Computed values

According to GW (G0W0 from r2SCAN), magnesium boron nitride (P6_3/m) (start: r²SCAN) has a calculated bandgap of 3.66 eV.